{"formula": "Sn2Si3Ge5", "sg": "R3m", "xc": "GFN1-xTB (tight binding)", "shear modulus (VRH average) [GPa]": 30.20, "Hill Young's modulus E_H [GPa]": 78.95, "C11 [GPa]": 112.0, "C12 [GPa]": 47.78, "C13 [GPa]": 42.15, "C33 [GPa]": 126.2}
{"formula": "tetragonal ordered Ge0.25Si0.75", "sg": "P-4m2, tetragonal", "xc": "DFT (PBEsol)", "shear modulus (VRH average) [GPa]": 58.22, "Hill Young's modulus E_H [GPa]": 141.7, "C11 [GPa]": 168.7, "C12 [GPa]": 28.05, "C13 [GPa]": 53.94}